Calculated properties

r2SCAN meta-GGA run on low-density a-InGaZnO4 model with ρ = 5.24 g·cm⁻³, Ga atom (bonded to 4 O; 3.09 Å from the defect) at interstitial H (charge +1; as a hydroxyl; nearest metals Ga at 2.4 Å, Zn at 2.7 Å, Zn at 2.9 Å, Zn at 2.9 Å and Ga at 3.1 Å) (remark: not checked against measurements; a learned potential made the glass; without the cell's charged background, about 0.2 eV higher per unit of positive charge; with the core hole its sign may differ) finished: initial-state contribution to the Ga 1s binding energy shift from the average over Ga atoms in the defect-free film = 0.20 eV, initial-state Ga 1s core-level shift (CLS) from the same atom's binding energy in the pristine structure = 0.09 eV